| crystal | space group | system | functional | remark | result |
|---|---|---|---|---|---|
| zinc-blende InP | F-43m | P on In's site next to P on In's site, charge -1, spin 1/2, about C1 symmetry, nucleus: In with 4 P at 2.55 to 2.58 Å, 4.41 Å from the atom with the most spin | r²SCAN on HSE06 geometries | this charge is never the stable one; the isotropic part lacks core polarization; in a test radical the isotropic part was over 25% off the all-electron value | isotropic ¹¹⁵In hyperfine coupling a 104 MHz; axial ¹¹⁵In hyperfine coupling b (A∥ = a + 2b) 7.25 MHz |
| aluminum nitride | - | S substituting for N adjacent to Zr substituting for Al (SN–ZrAl), in its lowest form at each charge | HSE06 | not checked against measurements | lowest principal value of the elastic dipole (positive if it expands the crystal) (charge +1, Fermi level at the valence band top) 26.3 eV; middle principal value of the elastic dipole (positive if it expands the crystal) (charge +1, Fermi level at the valence band top) 28.5 eV; highest principal value of the elastic dipole (positive if it expands the crystal) (charge +1, Fermi level at the valence band top) 29.6 eV |
| bare wurtzite ZnO(10-10) | - | ordered monolayer of the carboxylic acid C12H22O2 (R-COOH → RCOO* + H*, R = undec-10-enyl, H* on a surface anion), 3.98 molecules per nm², 2 per cell | rev-vdW-DF2 | this kind of calculation missed its lab check; such tilts were far too large | mean tilt of the tails from the surface normal 47.5 degrees |
| CoCl2(10-14) slab with one more CoCl2 unit | - | reaction Co* + 2 Cl* + 2 THF(g) → CoCl2(THF)2(g) at the added Co atom (originally bonded to 4 Cl), 1.49 nm² cell | rev-vdW-DF2//r²SCAN+rVV10 | not checked against measurements; its electronic state is in doubt | overall reaction energy per atom removed -0.44 eV |